First-principles data

| formula | space group | case | theory | result |
|---|---|---|---|---|
| Sc₅GeTe₅ | P1̄ | selenium substitutional on tellurium (site 3 of 3), 1 in 15 | HSE06 hybrid DFT | electronic density of states near the Fermi level (within about 0.4 eV) 0.241 states/eV per atom |
| full-Heusler AlFeCo₂ | - | lead substitutional on cobalt, 1 in 16 | DFT (PBEsol) | electronic density of states near the Fermi level (within about 0.4 eV) 0.615 states/eV per atom; spin polarization near the Fermi level -35.20 %; maximum site-projected spin moment 2.776 μ_B |
| SrCuO2 | Cmcm | Hf substituting for Cu, 1 in 8 | r2SCAN+D3(BJ) | electronic density of states near the Fermi level (within about 0.4 eV) 0.287 states/eV per atom |
| LuCu2Si2 | I4/mmm | neutral Si vacancy, 25-atom cell | r2SCAN meta-GGA | electronic density of states near the Fermi level (within about 0.4 eV) 0.277 states/eV per atom |